Calculated properties

According to RPBE, the (0001) surface of NiPd₂Te₄ (space group #156) has an oxygen adsorption energy calculated with the RPBE functional of 1.86 eV, a RPBE-calculated adsorption energy E_ads for OH of 1.01 eV and an energy of adsorption of O minus that of OH using the Hammer–Hansen–Nørskov revised PBE (RPBE) functional of 0.85 eV.

According to RPBE, the (001) surface of FePd (space group P4/nmm) (slab: large) has an oxygen adsorption energy calculated with the RPBE functional of 1.74 eV.

According to RPBE, the (001) surface of PdCu6Au6Zn3 (space group P4/mmm) (slab: large) has an oxygen adsorption energy calculated with the RPBE functional of 2.63 eV, a RPBE-calculated adsorption energy E_ads for OOH of 4.42 eV and an energy of adsorption of O minus that of OOH using the Hammer–Hansen–Nørskov revised PBE (RPBE) functional of -1.79 eV.

According to RPBE, the (0001) surface of Pr₄Ni₂₅ (space group #194) has an oxygen adsorption energy calculated with the RPBE functional of 0.25 eV, a carbon adsorption energy calculated with the RPBE functional of 2.00 eV and a ΔE_C* − ΔE_O* (RPBE) of 1.75 eV.

At the RPBE level, the (001) surface of Rh₂Pd₅Au₆Hg₂Cd₁₂ (space group #12) (remark: relaxed again into space group P4/mmm) shows an oxygen adsorption energy calculated with the RPBE functional of 2.37 eV, a RPBE-calculated adsorption energy E_ads for OOH of 4.09 eV and an energy of adsorption of O minus that of OOH using the Hammer–Hansen–Nørskov revised PBE (RPBE) functional of -1.72 eV.

According to RPBE, Sc₃ZrP₄ (space group #65) (slab: large) has an oxygen adsorption energy calculated with the RPBE functional of 0.41 eV.

At the RPBE level, the (110) surface of purple plague (AuAl2) (space group Fm-3m) (slab: large) shows an oxygen adsorption energy calculated with the RPBE functional of -1.73 eV.

At the RPBE level, the (001) surface of Co3Ni2Pt (space group C2) (slab: large) shows an oxygen adsorption energy calculated with the RPBE functional of 0.96 eV.

At the RPBE level, the (010) surface of NiPt₂AgAu (space group #65) (slab: large) shows an oxygen adsorption energy calculated with the RPBE functional of 2.56 eV, a RPBE-calculated adsorption energy E_ads for OOH of 4.26 eV and an energy of adsorption of O minus that of OOH using the Hammer–Hansen–Nørskov revised PBE (RPBE) functional of -1.70 eV.

At the RPBE level, the (0001) surface of GaZr₂CS₂ (space group #164) (slab: large) shows an oxygen adsorption energy calculated with the RPBE functional of 1.07 eV.

According to RPBE, the (110) surface of Fe₇Pt (space group #229) has an oxygen adsorption energy calculated with the RPBE functional of -0.77 eV.

At the RPBE level, the (100) surface of Tm₂Re₃Si₄ (space group #14) shows an oxygen adsorption energy calculated with the RPBE functional of -2.08 eV, a carbon adsorption energy calculated with the RPBE functional of 2.16 eV and a ΔE_C* − ΔE_O* (RPBE) of 4.24 eV.

According to RPBE, the (001) surface of Mn₃Rh₄Pd₂Ga₂Ge (space group #11) (slab: large) has an oxygen adsorption energy calculated with the RPBE functional of 0.89 eV, a RPBE-calculated adsorption energy E_ads for CO of -0.79 eV and an energy of adsorption of O minus that of CO using the Hammer–Hansen–Nørskov revised PBE (RPBE) functional of 1.68 eV.

According to RPBE, the (0001) surface of Ag₃Al₂C (space group #194) (slab: large) has an oxygen adsorption energy calculated with the RPBE functional of 1.91 eV.

At the RPBE level, the (111̄) surface of IrB₂ (space group #12) shows an oxygen adsorption energy calculated with the RPBE functional of -0.06 eV, a RPBE-calculated adsorption energy E_ads for CO of -0.89 eV and an energy of adsorption of O minus that of CO using the Hammer–Hansen–Nørskov revised PBE (RPBE) functional of 0.83 eV.

At the RPBE level, the (001) surface of Fe₄Ni₁₅Ge (space group #8) shows an oxygen adsorption energy calculated with the RPBE functional of 0.33 eV, a RPBE-calculated adsorption energy E_ads for CO of -1.07 eV and an energy of adsorption of O minus that of CO using the Hammer–Hansen–Nørskov revised PBE (RPBE) functional of 1.40 eV.

At the RPBE level, the (100) surface of Pd₄B (space group #15) shows an oxygen adsorption energy calculated with the RPBE functional of 1.60 eV, a RPBE-calculated adsorption energy E_ads for CO of -1.30 eV and an energy of adsorption of O minus that of CO using the Hammer–Hansen–Nørskov revised PBE (RPBE) functional of 2.90 eV.

According to RPBE, the (11-20) surface of Pd3B (space group P6322) has an oxygen adsorption energy calculated with the RPBE functional of 1.62 eV, a RPBE-calculated adsorption energy E_ads for CO of -0.94 eV and an energy of adsorption of O minus that of CO using the Hammer–Hansen–Nørskov revised PBE (RPBE) functional of 2.56 eV.

At the RPBE level, the (131) surface of Co₂Pt₃Ga (space group #65) (slab: large) shows an oxygen adsorption energy calculated with the RPBE functional of 0.48 eV.

According to RPBE, the (001) surface of Nb₂Ga₂GeSi (space group #38) has an oxygen adsorption energy calculated with the RPBE functional of -0.17 eV.

According to RPBE, the (100) surface of Cu₆TaO₈ (space group #97) has an oxygen adsorption energy calculated with the RPBE functional of 2.40 eV, a RPBE-calculated adsorption energy E_ads for OH of 0.66 eV and an energy of adsorption of O minus that of OH using the Hammer–Hansen–Nørskov revised PBE (RPBE) functional of 1.74 eV.

At the RPBE level, the (112) surface of TbNiIrAs₂ (space group #129) shows an oxygen adsorption energy calculated with the RPBE functional of 0.40 eV, a RPBE-calculated adsorption energy E_ads for CO of -1.39 eV and an energy of adsorption of O minus that of CO using the Hammer–Hansen–Nørskov revised PBE (RPBE) functional of 1.79 eV.

According to RPBE, the (112) surface of Pd₄Au₃In (space group #123) has an oxygen adsorption energy calculated with the RPBE functional of 1.80 eV, a RPBE-calculated adsorption energy E_ads for OH of 0.80 eV and an energy of adsorption of O minus that of OH using the Hammer–Hansen–Nørskov revised PBE (RPBE) functional of 1.00 eV.

At the RPBE level, the (101) surface of FeB (space group Cmcm) (slab: large) shows an oxygen adsorption energy calculated with the RPBE functional of -0.35 eV.